First-principles data

compound	space group	case	method	remark	isotropic ¹⁷⁷Hf hyperfine coupling a [MHz]	axial ¹⁷⁷Hf hyperfine coupling b (A∥ = a + 2b) [MHz]
polar orthorhombic HfO2	Pca2_1	oxygen divacancy, charge -1, spin 1/2, on the O site with 4 Hf at a mean 2.18 Å and the O site with 4 Hf at a mean 2.18 Å, about C1 symmetry, nucleus: Hf with 6 O at 2.04 to 2.23 Å, 3.84 Å from the atom with the most spin	DD-PBE0 on HSE06 geometries	hardly checked against measurements for such a metal; this charge is never the stable one; the electron may be partly the host's own; the orbital term is left out, and may be large; the isotropic part lacks core polarization	63.5	5.48